Calculations on a (110) film of RhCu4Al5 (~9 Å thick ({310} of the parent cubic lattice)) with AM05 yield a work function of 4.0 eV.